Calculated properties

crystal & case & method & result \\
\hline
gaseous AuI2⁻ & singlet, anion of: gold diiodide & ωB97X-D3(BJ) & centre-to-ligand Au–I distance 2.559 Å; ∠I–Au–I 180 deg \\
gaseous AuI⁺ & doublet, cation of: gold monoiodide & ωB97X-D3(BJ) & Au–I separation 2.503 Å \\